ωB97M-V/C-PCM//B3LYP-D4 run on breaking of the Si-N bond by H2PO4⁻(aq) in SiN_x modeled as the cluster Si(NHSiH3)2(OH)-NHSiH3, 1 M etchant, 3 more waters treated explicitly, associative channel (remark: this method missed its lab check; ωB97M-V's Si-N barriers are far below those from measured etch rates) finished: Δ‡G at 25 °C (greatest increase from the reactants or any preceding local minimum) = 55.2 kJ mol⁻¹, log10 of the pseudo-first-order Eyring rate constant per bond in s⁻¹ at 25 °C and 1 mol/L etchant = 3.1
ωB97M-V/C-PCM//B3LYP-D4 run on HF-induced splitting of Ga(OH)F(H2O)-OGa(OH)2(H2O) (Ga2O3 model cluster) at its Ga–O bond under aqueous conditions, 1 M etchant, 3 more waters treated explicitly, bond from the metal to the incoming group forms first (remark: this method missed its lab check; the change with temperature is unreliable; the metal has fewer neighbors than in many solids, so may react far more easily than its film; the metal may hold too few waters; ωB97M-V's barriers on metals are below measured ones; forms with a further bridge, which can be much lower, were left out) finished: log10 of the pseudo-first-order Eyring rate constant per bond in s⁻¹ at 80 °C and 1 mol/L etchant = 6.6
HSE06 on r2SCAN geometries run on amorphous InGaZnO_x (In/Ga/Zn molar ratio 3/1/2), O atom (bonded to 1 Ga and 3 Zn; 2.55 Å from the defect) at an O vacancy (charge 0; the missing O was bonded to 1 In, 1 Ga and 2 Zn; nearest metals Ga at 1.8 Å, Zn at 1.9 Å, Zn at 2.4 Å, In at 2.5 Å and In at 3.4 Å) (remark: such values missed their lab check; a learned potential made the glass) finished: oxygen-17 quadrupolar coupling C_Q = 4.60 MHz
ωB97M-V//ωB97X-D3(BJ) run on the gas-phase dissociative electron attachment e⁻ + SiF(NCO) → Si(NCO) + F⁻ (remark: not checked against measurements) finished: thermochemical onset at 0 K = 3.06 eV